First-principles data

* ordered Hf0.25Ti0.75 in #47, (110) surface plane, 7.3-Å-thick slab: GGA-PBE average DOS within approximately ±0.2 eV of the Fermi level 2.076 states/eV per atom
* MoTaN2 in #164, (10-10) surface plane, 7.5-Å-thick slab: GGA-PBE average DOS within approximately ±0.2 eV of the Fermi level 0.433 states/eV per atom
* FeB-type TiSi in Pnma, (010) surface, 3.6 Å film: GGA-PBEsol average DOS within approximately ±0.2 eV of the Fermi level 0.887 states/eV per atom
* ordered Zr0.5Ti0.5Si2 in #38, (010) surface plane, 3.6-Å-thick slab: RPBE average DOS within approximately ±0.2 eV of the Fermi level 0.921 states/eV per atom
* RhNiAl2 in P4/mmm, (110) surface, 8.4 Å film: revPBE average DOS within approximately ±0.2 eV of the Fermi level 0.475 states/eV per atom
* SnPdAg2 in #59: GGA-PBEsol average DOS within approximately ±0.2 eV of the Fermi level 0.356 states/eV per atom
* Al2Cu3 in #12: r2SCAN meta-GGA average DOS within approximately ±0.2 eV of the Fermi level 0.188 states/eV per atom
* AlAgCo4Ti2 in #65: GGA-PBE average DOS within approximately ±0.2 eV of the Fermi level 0.442 states/eV per atom